Compound & Symmetry & Case & Method & Remark & Result \\
\hline
corundum (Al$_{2}$O$_{3}$) & - & ($\mathrm{Mg_{Al}}$–$\mathrm{H_{i}}$) defect complex, charge -1, spin 1/2, about C3 symmetry, nucleus: O with 4 Al at 1.88 to 1.99 Å and 1 H at 2.03 Å, 2.03 Å from the atom with the most spin, mean of 3 alike & r2SCAN on HSE06 geometries & this charge is never the stable one; in a test radical the isotropic part was over 25% off the all-electron value & ¹⁷O Fermi contact term -43.3 MHz; uniaxial hyperfine constant b of the oxygen-17 nucleus (A∥ = a + 2b) -10.3 MHz \\
hafnon (HfSiO$_{4}$) & - & point defect $\mathrm{P_{Si}}$, charge -2, spin 1/2, about C1 symmetry, nucleus: O with 1 P at 1.80 Å and 2 Hf at 2.03 to 2.08 Å, 1.8 Å from the atom with the most spin & PBEsol on HSE06 geometries & this charge is never the stable one & ¹⁷O Fermi contact term -105 MHz; uniaxial hyperfine constant b of the oxygen-17 nucleus (A∥ = a + 2b) -16.7 MHz; N↑ − N↓ in the atom's Voronoi cell 0.118 electrons \\
alpha-quartz SiO$_{2}$ & P3$_{2}$21 & point defect $\mathrm{Pt_{i}}$, charge -1, spin 1/2, about C1 symmetry, nucleus: O with 2 Si at 1.61 Å, 2.81 Å from the atom with the most spin & DD-PBE0 on HSE06 geometries & this charge is never the stable one & ¹⁷O Fermi contact term -8.54 MHz; uniaxial hyperfine constant b of the oxygen-17 nucleus (A∥ = a + 2b) -1.23 MHz; oxygen-17 quadrupole coupling constant (QCC) -5.89 MHz; N↑ − N↓ in the atom's Voronoi cell 0.013 electrons \\
monoclinic HfO$_{2}$ & P2$_{1}$/c & ($\mathrm{Sn_{Hf}}$–$\mathrm{V_{O}}$) defect complex, charge -1, spin 1/2, on the O site with 3 Hf at a mean 2.08 Å, about C1 symmetry, nucleus: O with 3 Hf at 2.09 to 2.14 Å and 1 Sn at 2.44 Å, 2.44 Å from the atom with the most spin & PBEsol on HSE06 geometries & - & ¹⁷O Fermi contact term -52.5 MHz; uniaxial hyperfine constant b of the oxygen-17 nucleus (A∥ = a + 2b) -5.89 MHz; oxygen-17 quadrupole coupling constant (QCC) 0.34 MHz; N↑ − N↓ in the atom's Voronoi cell 0.054 electrons \\
c-In$_{2}$O$_{3}$ & - & point defect $\mathrm{Ni_{In}}$, charge -1, spin 1, on the In site with 6 O at a mean 2.18 Å, about S6 symmetry, nucleus: O with 4 In at 2.13 to 2.23 Å, 4.55 Å from the atom with the most spin, mean of 6 alike & hybrid DFT (HSE06) & - & ¹⁷O Fermi contact term -0.48 MHz; uniaxial hyperfine constant b of the oxygen-17 nucleus (A∥ = a + 2b) -0.20 MHz; oxygen-17 quadrupole coupling constant (QCC) 1.52 MHz; EFG asymmetry parameter η 0.60; N↑ − N↓ in the atom's Voronoi cell 0.002 electrons; N$_{p}$↑ − N$_{p}$↓ in the atom's PAW sphere 0.001 electrons \\
monoclinic ordered Hf$_{0.5}$Zr$_{0.5}$O$_{2}$ & Pc & ($\mathrm{V_{O}}$–$\mathrm{V_{Zr}}$) defect complex, polar orthorhombic phase, Hf and Zr in alternate (001) planes, charge -1, spin 1/2, on the O site with 1 Hf and 2 Zr at a mean 2.11 Å, about C1 symmetry, nucleus: O with 2 Hf at 2.04 to 2.14 Å and 1 Zr at 2.07 Å, 2.73 Å from the atom with the most spin & DD-PBE0 on HSE06 geometries & this charge is never the stable one & ¹⁷O Fermi contact term -3.56 MHz; uniaxial hyperfine constant b of the oxygen-17 nucleus (A∥ = a + 2b) -2.89 MHz; oxygen-17 quadrupole coupling constant (QCC) 2.10 MHz; N↑ − N↓ in the atom's Voronoi cell 0.015 electrons \\
sinoite (Si$_{2}$N$_{2}$O) & - & ($\mathrm{V_{Si}}$–$\mathrm{H_{i}}$) defect complex, charge -2, spin 1/2, about C1 symmetry, nucleus: O with 2 Si at 1.62 to 1.63 Å, 2.7 Å from the atom with the most spin & PBEsol on HSE06 geometries & - & ¹⁷O Fermi contact term -1.72 MHz; uniaxial hyperfine constant b of the oxygen-17 nucleus (A∥ = a + 2b) -1.71 MHz; oxygen-17 quadrupole coupling constant (QCC) -4.94 MHz; N↑ − N↓ in the atom's Voronoi cell 0.009 electrons \\
monoclinic Ga$_{2}$O$_{3}$ & - & point defect $\mathrm{As_{O}}$, charge +2, spin 1/2, on the O site with 3 Ga at a mean 1.91 Å, about C1 symmetry, nucleus: O with 3 Ga at 1.84 to 1.98 Å, 2.96 Å from the atom with the most spin & r2SCAN on HSE06 geometries & this charge is never the stable one; in a test radical the isotropic part was over 25% off the all-electron value & ¹⁷O Fermi contact term -41.3 MHz; uniaxial hyperfine constant b of the oxygen-17 nucleus (A∥ = a + 2b) -10.5 MHz \\
monoclinic ZrO2 & P21/c & Fe on Zr's site, charge +1, spin 5/2, about C1 symmetry, nucleus: O with 1 Fe at 1.80 Å and 2 Zr at 2.17 to 2.21 Å, 1.8 Å from the atom with the most spin & DD-PBE0 on HSE06 geometries & - & ¹⁷O Fermi contact term -5.76 MHz; uniaxial hyperfine constant b of the oxygen-17 nucleus (A∥ = a + 2b) -4.19 MHz; oxygen-17 quadrupole coupling constant (QCC) -4.78 MHz; N↑ − N↓ in the atom's Voronoi cell 0.147 electrons \\
monoclinic ZnGaInO$_{4}$ & P2/m & ($\mathrm{V_{Ga}}$–$\mathrm{H_{i}}$) defect complex, Ga and Zn ordered in rows, charge -1, spin 1/2, about C1 symmetry, nucleus: O with 2 Ga at 1.89 to 2.18 Å and 2 Zn at 1.98 to 1.99 Å, 2.55 Å from the atom with the most spin & r2SCAN on HSE06 geometries & this charge is never the stable one; in a test radical the isotropic part was over 25% off the all-electron value & ¹⁷O Fermi contact term -21.8 MHz; uniaxial hyperfine constant b of the oxygen-17 nucleus (A∥ = a + 2b) -15.6 MHz \\
anatase TiO$_{2}$ & I4$_{1}$/amd & point defect $\mathrm{Sn_{Ti}}$, charge +1, spin 1/2, about C2v symmetry, nucleus: O with 2 Ti at 2.13 Å and 1 Sn at 2.19 Å, with the most spin & hybrid DFT (HSE06) & - & ¹⁷O Fermi contact term -49.8 MHz; uniaxial hyperfine constant b of the oxygen-17 nucleus (A∥ = a + 2b) -129 MHz; oxygen-17 quadrupole coupling constant (QCC) -13.5 MHz; EFG asymmetry parameter η 0.02; N↑ − N↓ in the atom's Voronoi cell 0.876 electrons; s contribution to the site's PAW-sphere spin magnetisation 0.013 electrons \\